First-principles data

According to DD-RSH-CAM, interstitial H in RbBe2P3O10 (space group C2/c) has a transition level ε(+1/−1) measured from the VBM of 6.39 eV and a transition level ε(+1/−1) measured down from the CBM of 4.42 eV.
According to DD-RSH-CAM, Va_O in monoclinic Mg2HfO4 (space group C2/m, monoclinic) (site multiplicity 4, Wyckoff letter i, coordinates 0.16, 0, 0.32) (remark: further charges may be stable) has a transition level ε(+2/+1) measured from the VBM of 4.44 eV, a transition level ε(+2/+1) measured down from the CBM of 2.99 eV, a transition level ε(+1/0) measured from the VBM of 5.24 eV and a donor ionization energy (+1/0) of 2.19 eV.
According to r²SCAN, La on Ca's site next to Y on Ca's site in CaF2 (space group Fm-3m) (remark: the host may rearrange around La_Ca–Y_Ca(0); the host may rearrange around La_Ca–Y_Ca(-1)) has an acceptor ionization energy (0/−1) of 7.35 eV.
According to HSE, Ag vacancy in Ag2GaAlTe4 (space group I-4) (site 2c at 0 0.5 0.25) has an acceptor ionization energy (0/−1) of 0.05 eV and a transition level ε(0/−1) measured down from the CBM of 1.59 eV.
At the r2SCAN with HSE06 band edges level, O vacancy in wolframite-type MgWO4 (space group P2/c) (site 4g at 0.28 0.39 0.06) (remark: further charges may be stable) shows a transition level ε(+2/+1) measured from the VBM of 3.12 eV, a transition level ε(+2/+1) measured down from the CBM of 1.73 eV, a transition level ε(+1/0) measured from the VBM of 3.59 eV and a donor ionization energy (+1/0) of 1.25 eV.
According to HSE, W on Sb's site in Ag3SbSe2S2 (space group C2) (remark: further charges may be stable) has a transition level ε(+1/0) measured from the VBM of 1.06 eV and a donor ionization energy (+1/0) of 0.02 eV.
At the r2SCAN with HSE06 band edges level, Ag_i in rhombohedral ZnInGaO4 (IGZO) (space group R3m, rhombohedral) shows a transition level ε(+3/+2) measured from the VBM of 0.41 eV, a transition level ε(+3/+2) measured down from the CBM of 2.60 eV, a transition level ε(+2/+1) measured from the VBM of 0.90 eV, a transition level ε(+2/+1) measured down from the CBM of 2.11 eV and a donor ionization energy (+1/0) of 0.03 eV.
According to HSE, H_i in tetragonal ordered In0.5Al0.5P (space group P-4m2, tetragonal) has a transition level ε(+1/−1) measured from the VBM of 1.31 eV and a transition level ε(+1/−1) measured down from the CBM of 0.96 eV.